* AuNaF$_5$ (P$\bar{1}$): r²SCAN enthalpy of formation -1.73 eV atom⁻¹
* BiInNi$_2$Zr$_2$ (I$\bar{4}$2d): r²SCAN enthalpy of formation -0.56 eV atom⁻¹